Calculated properties

ordered Ba<sub>0.5</sub>Sr<sub>0.5</sub>Po in P4/mmm | HSE12s (remark: doubtful: it includes the strain energy of another functional's geometry) | alloy formation enthalpy from the Fm-3m parent compounds BaPo and SrPo 21.18 meV/atom